| Compound | Space group | Theory | Remark | Magnetic moment [μB per atom] |
|---|---|---|---|---|
| In5CoFe4 | P4/mmm | DFT-PBEsol | doubtful | 0.75 |